Computed values

Q: What does PBEsol give for B2PSb (R3m, rhombohedral) (biaxially strained by +1% in the (0001) plane)?
A: The calculated smallest direct gap is 1.399 eV.

Task: estimate the PBEsol+D3(BJ) result for AlB2N3 (I-4m2, tetragonal) (biaxially strained by +0.5% in the (100) plane).
Answer: calculated smallest direct gap 3.425 eV

Task: estimate the HSE06 result for Rb2PdF6 (Fm-3m, cubic).
Answer: calculated smallest direct gap 4.529 eV

Q: What does HSE06@PBE give for BeZnSe2 (R3m, rhombohedral)?
A: The calculated smallest direct gap is 3.396 eV.

Q: What does GLLB-SC give for ZnO (F-43m, cubic) (-2% [001] uniaxial strain)?
A: The calculated smallest direct gap is 2.134 eV.
In experiments on unstrained ZnO (zinc blende, F-43m), the band gap is 3.27 eV.

Task: estimate the GW (G0W0@PBE) result for ScAlN2 (P-4m2, tetragonal) (biaxially strained by -1.6% in the (001) plane) (remark: doubtful: the pseudopotential, basis or grid may have caused an error).
Answer: calculated smallest direct gap 4.257 eV

Task: estimate the HSE06 result for half-Heusler ScNiSb (F-43m, cubic) (+2.4% [001] uniaxial strain).
Answer: calculated smallest direct gap 1.573 eV

Task: estimate the HSEsol result for Li2CaGeO4 (I-42m, tetragonal) (biaxially strained by +3% in the (001) plane).
Answer: calculated smallest direct gap 5.901 eV

Task: estimate the GW (G0W0@PBEsol) result for zinc-blende SiGe (F-43m) (+0.5% biaxial strain in the (001) plane).
Answer: calculated smallest direct gap 2.444 eV

Q: What does HSE03 give for GaB2N2P (I-4m2) (+3.6% biaxial strain in the (001) plane)?
A: The calculated smallest direct gap is 1.746 eV.

Q: What does PBE0 give for B2AsSb (P-4m2, tetragonal) (at p = 8 GPa)?
A: The calculated smallest direct gap is 2.118 eV.

Task: estimate the PBE result for AlSb (F-43m).
Answer: calculated smallest direct gap 1.537 eV
Experiment gives it a smallest direct gap of 2.22 eV (300 K).